First-principles data

Q: What does r2SCAN+U+rVV10 give for tetragonal Br4 Cu1 K2 [P4/mmm, no. 123]?
A: The principal EFG component V$_{zz}$ at the K site is 0.32 ×10²¹ V/m², the (V$_{xx}$ − V$_{yy}$)/V$_{zz}$ at the K site is 0.66, the magnitude of the K quadrupole coupling constant is 0.460 MHz, the position of the highest-frequency peak in the potassium NQR spectrum is 0.246 MHz, the principal EFG component V$_{zz}$ at the Cu site is -4.91 ×10²¹ V/m² and the (V$_{xx}$ − V$_{yy}$)/V$_{zz}$ at the Cu site is 0.00.

Task: estimate the r2SCAN result for Hf6CO [P-31c].
Answer: D(E$_F$) 0.22 per eV per atom

Task: estimate the r2SCAN result for tetragonal B1 Mg2 Pt6 [P4/mmm, no. 123].
Answer: principal EFG component V$_{zz}$ at the Mg site -0.05 ×10²¹ V/m², (V$_{xx}$ − V$_{yy}$)/V$_{zz}$ at the Mg site 0.00, magnitude of the Mg quadrupole coupling constant 0.227 MHz, position of the highest-frequency peak in the magnesium NQR spectrum 0.068 MHz, principal EFG component V$_{zz}$ at the B site -0.16 ×10²¹ V/m² and (V$_{xx}$ − V$_{yy}$)/V$_{zz}$ at the B site 0.00

Task: estimate the r2SCAN result for RhCu4Zn [C2/m] (remark: metallic, and in good metals electrons carry most of the heat).
Answer: K/G 2.92, v$_l$ 5.09 km s⁻¹, sound velocity v$_T$ (shear mode) 2.47 km s⁻¹, mean sound velocity v$_m$ 2.77 km s⁻¹, Debye temperature 358 K and minimum lattice thermal conductivity 1.1 W/mK

Q: What does r2SCAN give for tetragonal Nb1 Ni1 Pt1 Ta1 [P4mm, no. 99]?
A: The magnitude of the Nb quadrupole coupling constant is 16.3 MHz, the position of the highest-frequency peak in the niobium NQR spectrum is 2.72 MHz, the principal EFG component V$_{zz}$ at the Ni site is -3.07 ×10²¹ V/m², the (V$_{xx}$ − V$_{yy}$)/V$_{zz}$ at the Ni site is 0.00, the magnitude of the Ni quadrupole coupling constant is 12.0 MHz and the position of the highest-frequency peak in the nickel NQR spectrum is 6.02 MHz.

Q: What does r2SCAN give for rhombohedral N2 Sr3 [R-3, no. 148]?
A: The shear modulus is 24.3 GPa, the E-modulus is 62.1 GPa, the Poisson's ratio ν is 0.28, the density is 4.05 g/cc, the B is 46.0 GPa and the elastic anisotropy index Aᵁ is 0.28.

Task: estimate the r2SCAN+rVV10 result for monoclinic Hf1 Rb2 S6 Y2 [C2/m, no. 12].
Answer: spin-orbit-corrected cohesive energy E$_{coh}$ 5.27 eV per atom

Q: What does r2SCAN give for tetragonal Fe1 Ge1 Hf1 [I4/mmm, no. 139]?
A: The E$_{form}$ is -0.55 eV per atom.

Task: estimate the r2SCAN result for orthorhombic F6 Hf1 Sr1 [Cmme, no. 67].
Answer: m$_e$* along a 6.2 m0, electron effective mass m$_e$* along the b direction 7.0 m0 and electron mass parallel to the c-axis 38 m0

Task: estimate the r2SCAN result for CoRhAl2 [P4/mmm].
Answer: ω$_p$ 3.95 eV, √⟨v_F²⟩ 5.67 ×10⁵ m/s, ρ·λ 19.9 ×10⁻¹⁶ Ω m², ħω_p,min 3.38 eV, maximum plasma frequency 4.21 eV and product of resistivity and electron mean free path along the most favourable axis 17.1 ×10⁻¹⁶ Ω m²

Task: estimate the r2SCAN result for tetragonal Hf3 Mg1 [I4/mmm, no. 139].
Answer: computed band gap with SOC 0.00 eV

Q: What does r2SCAN give for rhombohedral Au1 Ge4 Pd2 [R-3m, no. 166]?
A: The ω$_p$ is 6.18 eV, the √⟨v_F²⟩ is 8.63 ×10⁵ m/s, the ρ·λ is 11.7 ×10⁻¹⁶ Ω m², the ħω_p,min is 5.40 eV, the maximum plasma frequency is 6.53 eV and the product of resistivity and electron mean free path along the most favourable axis is 10.5 ×10⁻¹⁶ Ω m².

Task: estimate the r2SCAN result for hexagonal Al6 La1 Pt4 [P-6m2, no. 187].
Answer: interband part of Im ε(ω) at a photon energy of 3 eV 11 and interband part of Im ε(ω) at a photon energy of 5 eV 9.8

Task: estimate the r2SCAN result for orthorhombic Al1 B4 H16 K1 [Fddd, no. 70].
Answer: hole eff. mass (a direction) 2.0 m0, m$_h$* along b 6.8 m0 and hole effective mass along c 7.1 m0

Task: estimate the r2SCAN result for NbGe2 [I4/mmm].
Answer: bulk modulus B$_0$ 152 GPa

Task: estimate the r2SCAN+rVV10 result for tetragonal Bi1 In1 Sn2 [I-42d, no. 122].
Answer: reflection dip wavelength λ$_{dip}$ 720 nm and dip reflectance 41 %